Compound	Space group	Case	Theory	Remark	Result
product complex of the gas-phase reaction CoCp(CO)2 + SiH(NH2)3 → CoH(CO)2 + Si(NH2)3(cyclo[CHCHCHCHCH])	-	singlet; second reactant: a molecular model of a hydride on nitride; surface modeled: silicon nitride	ωB97X-V	-	bond length d_Co–N of the additional bond between the two reacting species 2.05 Å; MBO of the extra Co–N bond between the two reactants 0.47; bond length d_C–H of the additional bond between the two reacting species 1.76 Å; MBO of the extra C–H bond between the two reactants 0.23; Hirshfeld partial charge summed over the first reactant's atoms -0.25 e
LuPdIn	P-62m	J ∥ [-12-10] on (10-11), single crystal, Fuchs-Sondheimer-type diffuse surfaces with p = 0	r2SCAN + a Boltzmann size-effect model	not checked against measurements; its bulk resistivity comes from a calculation that missed its lab check; the phonons aren't converged	line resistivity at 295 K (5 nm CD, aspect ratio 1) 94.3 μΩ-cm; line resistivity at 295 K (10 nm CD, aspect ratio 1) 75.7 μΩ-cm; line resistivity at 295 K (20 nm CD, aspect ratio 1) 65.9 μΩ-cm
surface step CH₃CO* + O* → CH₂CO* + OH* on the (111) face of nickel	-	-	rev-vdW-DF2	this method missed its lab check; the barrier may be too low, as DFT didn't follow the whole path	activation barrier with respect to the separately adsorbed reactants 1.14 eV
wurtzite-structure Al₀.₆₇Sc₀.₃₃N with 8.33% of its cation sites occupied by Lu	-	zero external stress, random alloy modelled by one Al₂₈Sc₁₆Lu₄N₄₈ SQS	LDA	the same calculation in r2SCAN+rVV10 missed its lab check	kt² 29.9 %
Cl-covered Ru(0001) (4.0 Cl atoms per nm² on the terrace)	-	etch step *RuCl2 + *Cl → RuCl3(g) (the Ru is an adatom, and takes Cl from the terrace), simulation cell with a 1.01 nm² cross-section parallel to the surface	rev-vdW-DF2//r2SCAN+rVV10	not checked against measurements; other bonds change too	ΔE_rxn before desorption of the products 0.40 eV
zinc selenide (ZnSe)	-	Al interstitial	HSE06 + a hydrogenic model with r2SCAN's band mass	a lower state may be missing; the host's gap may be too narrow; the guest may have taken a host atom's site; this method missed its lab check	E(+/0) - E_VBM 2.40 eV; E_CBM - E(+/0) 0.02 eV
amorphous Al2O3 with 7.2 OH per nm²	-	reaction Mo(CO)6 → Mo(CO)5* + CO at a full inhibitor layer of hexafluoroacetylacetone (enol) (bound by Hhfac + OH* → C5HO2F6* + H2O; 2.7 per nm²), less one molecule per cell,, 1.11 nm² cell	ωB97M-V//r2SCAN+rVV10	not checked against measurements; one patch of a glass that a learned potential made; the slab has a lower form	reaction energy from the separated reactants to the adsorbed products 0.76 eV; overall reaction energy, separated reactants to separated products 0.66 eV
D022 HfGa3	I4/mmm	r2SCAN structure	PBEsol + Boltzmann transport with a constant relaxation time	the same calculation in r2SCAN missed its lab check on Hall coefficients for a constant mean free path; the mean Hall coefficient's sign depends on the scattering that is assumed	initial slope dρ_H/dB of the ordinary Hall resistivity for B ∥ a at 295 K (negative if electron-like) -0.601 ×10⁻¹⁰ m³/C; initial slope dρ_H/dB of the ordinary Hall resistivity at 295 K for B ∥ c (negative if electron-like) 0.366 ×10⁻¹⁰ m³/C; low-field ordinary Hall constant at 295 K, averaged over field directions (positive if hole-like) -0.278 ×10⁻¹⁰ m³/C
gaseous Lu(OiPr)3	-	-	PBE0-D3(BJ)	-	coordination bond length Lu-O, central atom to ligand 1.991 Å; IAO net atomic charge on the central lutetium atom 1.35 e; net Bader charge on the Lu center 2.22 e
gas-phase dissociation ZrCp(NMe2)2⁺ → ZrCp(NMe2)⁺ (rearranged) + NMe2	-	-	ωB97M-V//ωB97X-D3(BJ)	not checked against measurements	ΔE of dissociation at 0 K 3.79 eV
cubic diamond (carbon)	-	Rh substitutional, q = +1, no scattering by free electrons or holes	HSE06 (partly with r2SCAN force constants) + T-matrix and Boltzmann transport	the same calculation in r2SCAN missed its lab check on dopants that give free carriers; from a small supercell, whose images affect the defect strongly	number density of defects degrading the 300 K lattice thermal conductivity by 10% 1.4e+18 cm^-3; number density of defects degrading the 300 K lattice thermal conductivity by 50% 2.2e+19 cm^-3
a-In–Ga–Zn–O with cation ratio In:Ga:Zn = 2:2:1	-	O atom (bonded to 1 In, 1 Ga and 1 Zn; 3.42 Å from the defect) at interstitial H (charge +1; as a hydroxyl; nearest metals Zn at 2.5 Å, Zn at 2.7 Å, Ga at 2.8 Å, In at 2.8 Å and In at 2.9 Å)	HSE06 on r2SCAN geometries	such values missed their lab check; a learned potential made the glass	C_Q(¹⁷O) 4.72 MHz
SiH₂OCH₃* → CH₃O* + SiH₂* on Si-terminated NbSi₂(10-12)	-	-	harmonic transition-state theory on r2SCAN+rVV10//rev-vdW-DF2	the same calculation in rev-vdW-DF2 missed its lab check on barriers; the surface itself rearranges	decadic logarithm of the forward rate coefficient in s⁻¹ at 200 °C 11.6; decadic logarithm of the forward rate coefficient in s⁻¹ at 300 °C 11.9; decadic logarithm of the forward rate coefficient in s⁻¹ at 400 °C 12.1
Si-N bond breaking by H2O (H₂SO₄-assisted, aqueous, Si3N4 cluster model Si(NHSiH₃)₂(OH)-NHSiH₃)	-	associative alternative to the most favorable pathway found, 1 M etchant as a preformed complex, 3 added explicit waters	LC-ωPBE-D3(BJ)/SMD//B3LYP-D4	this method missed its lab check; ωB97M-V's Si-N barriers are far below those from measured etch rates	ΔG‡ at 25 °C (maximum rise in G from the reactants or any prior minimum) 32.8 kJ/mol
a-Si₃N₄ surface bearing 4.3 NH₂ groups and 4.3 NH groups per nm²	-	MoO2Cl2 adsorbed on a full inhibitor layer of CF3COOH (bound by CF3COOH + NH2* → C2O2F3* + NH3; 3.4 per nm²), cell footprint 1.16 nm²	rev-vdW-DF2//r2SCAN+rVV10	not checked against measurements; one patch of a glass that a learned potential made; the slab has a lower form	molecular adsorption energy (negative if bound) -0.54 eV
Ta(CH₃)₂(NH)Cl₂(a) + H(a) → Ta(CH₃)(NH)Cl₂(a) + CH₄(a) on an ε-TaN(10-11) slab terminated by N atoms	-	-	harmonic transition-state theory on optB88-vdW//rev-vdW-DF2	the same calculation in rev-vdW-DF2 missed its lab check on barriers; a lower path, on which other bonds change too, may exist; a reactant or product has no intact minimum	base-10 logarithm of the per-site reverse rate constant in s⁻¹ at 300 °C and unit coverages -9.7
single Ni atom on freestanding monolayer 1H-MoTe₂ with a V_Mo defect	-	-	rev-vdW-DF2 on r2SCAN+rVV10 geometries	the same calculation in r2SCAN+rVV10 missed its lab check	E_ads at the most favorable site, referenced to the isolated atom, positive for binding 6.48 eV; transition-state energy for penetration relative to the free atom -6.32 eV
hydroxylated m-HfO₂(-111) (2.3 terminal OH and 2.3 μ-OH per nm²)	-	band of the O-H stretch of hydrogen-bonded OH bonded to two Hf (one mode per cell) at the reacting site after the step O-H* + HfBr4 → O-HfBr3* + HBr, cell covering 1.3 square nanometres	rev-vdW-DF2	such values missed their lab check in r2SCAN+rVV10; the product may have lower forms	wave number (harmonic) 2890 cm⁻¹
w-Al₀.₆₇Sc₀.₃₃N with 6.25% O on the anion sublattice and 2.08% compensating vacancies on the cation sublattice	-	stress-free, single Al₃₁Sc₁₆N₄₅O₃ special quasirandom structure, lowest-barrier path found without constraints for polarization reversal in 48 formula units	HSE06 on r2SCAN+rVV10 geometries	not checked against measurements	energy barrier to polarisation reversal, ΔE_b 60.3 meV per formula unit
gas-phase reaction GaF2Cl → GaF2 + Cl	-	-	a collision-limit estimate on CCSD(T)//PBE0-D3(BJ)	not checked against measurements	maximum possible log10 k∞ at 200 °C, k∞ in s⁻¹ -27.8; maximum possible log10 k∞ at 300 °C, k∞ in s⁻¹ -20.0; maximum possible log10 k∞ at 400 °C, k∞ in s⁻¹ -14.6
MoBr₄/SiH₃N(CH₃)₂ thermal ALD of MoSi₂ (MoBr₄ dosed first) on Si-terminated t-MoSi₂(112) (t = tetragonal)	-	doses: 10 Pa for 2 s then 100 Pa for 10 s, with 5 s purges	a mean-field microkinetic model on r2SCAN+rVV10//rev-vdW-DF2 (worse than guessing on published processes)	this model missed its lab check; growth from the precursor alone may be false; some by-products' volatility is assumed; saturation is unsure, as dense layers rebuild the surface; self-limited growth	net Mo deposition per ALD cycle at 300 °C 7.0 atoms/nm²; net Si deposition per ALD cycle at 300 °C 14 atoms/nm²
Mo(NH₂)F₅* → Mo(HF)(NH)F₄* on the Mo/N-terminated β-Mo₂N(001) surface	-	-	harmonic transition-state theory on optB88-vdW//rev-vdW-DF2	the same calculation in rev-vdW-DF2 missed its lab check on barriers; only an estimate, as no saddle converged; further bonds break past the saddle	decadic logarithm of the forward rate coefficient in s⁻¹ at 200 °C 1.4; decadic logarithm of the forward rate coefficient in s⁻¹ at 300 °C 3.6; decadic logarithm of the forward rate coefficient in s⁻¹ at 400 °C 5.2
4H-silicon carbide	P6₃mc	Cu dopant on a Si site, at the h site of Si, total magnetic moment 3 μ_B for q = 0 and 2 μ_B for q = -1	HSE06 + one-dimensional multiphonon theory	other routes probably dominate; such values missed their lab check badly, and real capture can be far faster	hole capture cross-section σ_p at room temperature via direct multiphonon emission, defect charge q = -1 before capture 1e-21 cm²; hole capture cross-section σ_p at 150 K via direct multiphonon emission, defect charge q = -1 before capture 1e-21 cm²; hole capture cross-section σ_p at 450 K via direct multiphonon emission, defect charge q = -1 before capture 1.7e-21 cm²; nonradiative hole capture coefficient at room temperature, direct multiphonon emission, for a centre initially in charge state -1 9.2e-15 cm³/s; activation energy of the hole capture cross section near 300 K for charge state -1 0.02 eV
InGaZnO₄ in a low-density amorphous state at 5.53 g/cm³	-	O atom (bonded to 2 Ga and 2 Zn; to 1 Ga and 2 Zn without the defect; 2.35 Å from the defect) at interstitial H (charge -1; as H on metal; nearest metals Ga at 1.6 Å, Zn at 1.7 Å, Ga at 3.1 Å, Ga at 3.1 Å and Ga at 3.1 Å)	r2SCAN	such values missed their lab check; a learned potential made the glass; usually not the lowest form at this charge	C_Q(¹⁷O) 2.84 MHz; electric-field-gradient (EFG) asymmetry η 0.75
Sr-substituted polar orthorhombic ZrO₂ with Sr on 3.12% of cation sites and 1.56% of the O sites vacant to compensate it	-	biaxially strained (-3%) (111) film, one Zr₃₁SrO₆₃ special quasi-random supercell, monodomain state, direction 1 the long axis and direction 3 the polar axis, with P measured from fluorite	PBEsol	not checked against measurements	stiffness coefficient C44 80 GPa; stiffness coefficient C55 84 GPa; stiffness coefficient C66 114 GPa
gallium arsenide (GaAs)	-	Li interstitial, energetically preferred configuration in each charge state	DD-r2SCAN	-	diagonal component of the isotropic elastic dipole tensor, P_11 = P_22 = P_33 (charge state +1, E_F at VBM, positive for lattice expansion) 4.3 eV
interstitial O in a stack of amorphous SiO2 between TaN(001) electrodes with 4.0 more O per nm²	-	2.1 Å from the electrode's outer plane at interface 2, 8.0×10¹³ per cm²	PBEsol	one site in one model; its own relaxation would lower it; not checked against measurements	formation energy with E_F at the electrode Fermi level, relative to O₂ molecules -3.43 eV
180° domain wall on the (11-20) plane in wurtzite Ga₀.₈₇₅Sc₀.₁₂₅N	-	armchair 180° wall, one random site decoration, 240 sites	r2SCAN on r2SCAN+rVV10 geometries	not checked against measurements	domain wall energy 320 mJ/m²; mean areal energy barrier for flat-wall motion over one step 274 mJ/m²
Bi-doped Ge (Fd-3m, 3.12 at.% substitutional Bi, 1.4×10²¹ cm⁻³)	-	periodic arrangement of neutral dopant atoms, undoped bulk r2SCAN cell dimensions, without spin-orbit coupling, E_CBM evaluated at L	r2SCAN	not checked against measurements	v_doped/v_undoped (band velocity at the Fermi surface, supercell folding corrected) 1.01; unfolded spectral weight at the Fermi level 85 %; Bi-projected weight of the band at E_F 8.3 %; band weight on replaced host atom (undoped, at FS) 3.1 %
gaseous NiCl2(py)⁺	-	doublet, cation of: dichloro(pyridine)nickel	ωB97X-D3(BJ)	a ground state's spin is unsure	shortest distance from the central nickel atom to a ligand chlorine atom 2.157 Å; maximum centre-to-ligand Ni–Cl distance 2.207 Å; Ni–N distance 1.940 Å; chlorine–nickel–chlorine angle 73 deg; minimum bond angle θ(Cl–Ni–N) 113 deg; largest ∠Cl–Ni–N 174 deg
ZrSiO4	I41/amd	Ti on Zr's site, in the growth that favours it most, with chemical potentials relative to the elements of -7.8 eV for Ti and -9.29 eV for Zr	r2SCAN with HSE06 band edges	not checked against measurements	E_form at the VBM (q = 0) 1.09 eV; E_form at the VBM (q = -1) 5.23 eV; E_form at the VBM (q = -2) 11.34 eV; formation energy ΔE_f with the Fermi level at the center of the bandgap 1.09 eV
short-circuited SrRuO₃/BaTiO₃/SrRuO₃ (001) capacitor with a tetragonal P4mm film and SrO-terminated electrodes	-	17 cation planes thick, ending in TiO2, cubic perovskite SrRuO3 strained to fit the film, abrupt single-domain model, with Zr in place of all the outermost cations at its top interface	r2SCAN+rVV10	not checked against measurements; a band edge is near the Fermi level in r2SCAN+rVV10, so carriers may spill into the film	ΔΦ_Bn (mean of top and bottom interfaces, up minus down polarization) 0.37 eV